Calculated properties

* chalcopyrite cadmium germanium phosphide (I4̄2d), +1.5% axial strain in the [100] direction: PBEsol energy relative to the unstrained cell 1.060 meV/atom, uniaxial stress, positive in tension 1.069 GPa